Computed values

Ga₂PN (space group P4̄m2) (at 2 GPa) was studied in WC, where its V/N equals 15.4 Å³ per atom.
Pb2ZrTiO6 (space group R3m) was studied in MACE-MPA-0 (machine-learned potential), where its V/N equals 14.1 Å³ per atom.